* CsRb2MgBr5 (Immm): HISS CBM effective mass 0.37 mₑ
* Bi4 Sb1 Sc1 Te9 (Cm): rVV10 CBM effective mass 0.21 mₑ
* beta-As2Te3 (R-3m), sheet, 3 layers: MS2 CBM effective mass 0.06 mₑ
* CoCl3 (R-3), sheet, 1 layer: DFT (LDA) (remark: doubtful) CBM effective mass 8.34 mₑ
* Cs1 H2 I1 (Pmmn): r2SCAN+rVV10 CBM effective mass 1.16 mₑ
* Cd1 S1 Se2 Zn2 (I-4m2): DFT-r2SCAN CBM effective mass 0.13 mₑ
* Ca1 Mg1 O8 Te2 (P-3m1): vdW-DF3-opt1 CBM effective mass 0.39 mₑ
* C2N2H5Cl (Cmc21), nanosheet, 1 layer: rSCAN CBM effective mass 3.45 mₑ
* Ca1 Mg1 P2 Se6 (R3), nanosheet, 4 layers: r2SCAN+rVV10 CBM effective mass 0.46 mₑ
* Na5Cl4Br (C2/m): DFT-PBEsol CBM effective mass 0.37 mₑ
* rubidium potassium zinc phosphide (RbKZn2P2) (P-3m1): DFT-PBEsol CBM effective mass 0.14 mₑ
* ScSbSe2Te (Cm), sheet, 1 layer: r2SCAN+D3(BJ) CBM effective mass 0.35 mₑ
* Mg2Cd2SeTe3 (Pm): vdW-DF3-opt2 CBM effective mass 0.13 mₑ
* strontium bismuth bromide (Sr4BiBr5) (C2/m): DFT-PBEsol CBM effective mass 0.30 mₑ
* ordered CsCl0.75Br0.25 (I4/mmm): PBEsol+D3 CBM effective mass 0.52 mₑ
* cesium palladium hydride (Cs2PdH2) (Pnnm): DFT-PBEsol CBM effective mass 0.80 mₑ
* H3OBr (R3m): HSE06+D3 CBM effective mass 0.38 mₑ
* Li2Sn3PbCl10 (P1): DFT-PBEsol (remark: doubtful) CBM effective mass 0.68 mₑ
* F1 Fr2 H3 Ni1 (Fmm2): DFT-HSE06 CBM effective mass 0.62 mₑ
* ordered GaTe0.5S0.5 (C2/m), nanosheet, 2 layers: HISS CBM effective mass 0.23 mₑ
* Al1 Ga1 In3 P6 Sc1 (C2): rSCAN CBM effective mass 0.42 mₑ
* tin lead oxide (SnPb2O4) (P1): rev-vdW-DF2 (remark: doubtful) CBM effective mass 0.97 mₑ
* NaH3O2 (Pbca), sheet, 1 layer: HISS CBM effective mass 0.79 mₑ
* lithium uranium bromide (Li2UBr6) (P-31c), nanosheet, 2 layers: HISS (remark: not the ground state) CBM effective mass 4.74 mₑ
* potassium gold iodide (K5AuI4) (I4/mmm): DFT (LDA) CBM effective mass 0.59 mₑ
* Be1 Cu2 Ge1 S4 (C2): MS2 (remark: doubtful) CBM effective mass 0.42 mₑ
* barium gold bismuth selenide (BaAuBiSe3) (P21/m): WC CBM effective mass 0.26 mₑ
* Ge2 Pd5 Pt3 Si4 Sn2 Zr8 (Cm): DFT-r2SCAN CBM effective mass 0.73 mₑ
* S1 Se1 Zr1 (Pmn21), nanosheet, 5 layers: rVV10 CBM effective mass 0.73 mₑ
* ZrS2IBr (P-1): TM CBM effective mass 2.17 mₑ
* Be3 Hg1 S1 Te3 (R3m): DFT-HSE06 CBM effective mass 0.17 mₑ
* Br3 Cl1 Cs2 Yb1 (Immm): DFT-r2SCAN CBM effective mass 0.38 mₑ